DFT results

* KSb(PO4)2 (R-3), electrons: HSE06 with spin–orbit coupling thermoelectric power (TEP) at 600 K with doping of 1e+18 per cubic centimetre -580 μV K⁻¹, thermoelectric power (TEP) at 600 K with doping of 1e+19 per cubic centimetre -383 μV K⁻¹, thermoelectric power (TEP) at 600 K with doping of 1e+20 per cubic centimetre -195 μV K⁻¹, thermoelectric power (TEP) at 600 K with doping of 1e+21 per cubic centimetre -47 μV K⁻¹
* rhombohedral SrZnSe2O8 (R-3, No. 148): r²SCAN electron Fröhlich parameter α_e 3.15, electron polaron binding energy 126 meV, polaron-renormalized electron effective mass 0.92 mₑ, average energy of the polar longitudinal-optic modes 38 meV
* rhombohedral NiSiB2O6 (R-3, No. 148): r2SCAN+U Ni root mean square displacement (1D RMSD) at 0 K 0.038 Å, Si root mean square displacement (1D RMSD) at 0 K 0.038 Å, B root mean square displacement (1D RMSD) at 0 K 0.048 Å, O root mean square displacement (1D RMSD) at 0 K 0.048 Å
* tetragonal nickel cobalt iron fluoride NiCoFeF6 (P42nm, No. 102), temp. 300 K: r2SCAN+U frequency at 50% cumulative lattice thermal conductivity for 100 nm grains 95 cm⁻¹, frequency at 90% cumulative lattice thermal conductivity for 100 nm grains 215 cm⁻¹